Calculations on the ruthenium interstitial (Ru_i) in orthorhombic Sb2Se3 with DD-RSH-CAM yield a distance from the Ru atom to its nearest neighbour, Sb (charge +3) of 2.52 Å, a distance from the Ru atom to its nearest neighbour, Sb (charge +2) of 2.49 Å and a distance from the Ru atom to its nearest neighbour, Se (charge -2) of 2.52 Å.